Computed values

When an O atom (bonded to 1 In, 1 Ga and 1 Zn; 2.87 Å from the defect) at interstitial H (charge -1; as H on metal; nearest metals Ga at 1.6 Å, Ga at 2.1 Å, Zn at 3.3 Å, In at 3.3 Å and Ga at 3.3 Å) in amorphous InGaZnO4 is calculated with HSE06 on r2SCAN geometries (remark: such values missed their lab check; a learned potential made the glass; usually not the lowest form at this charge), the ¹⁷O quadrupole coupling C_Q (eQV_zz/h) is 5.03 MHz.